When the Au-Pd-Sn compound Au$_{2}$Pd$_{3}$Sn$_{2}$ in C2/m is calculated with GGA-PBEsol, the average volume per atom is 17 Å3/atom.
When the (10-10) facet of Ba-Ni-Ga compound BaNiGa$_{2}$ in R-3m (7.2 Å thick film) is calculated with HSE06, the N(E) within ~0.2 eV of E$_{F}$ is 0.550 states/eV per atom.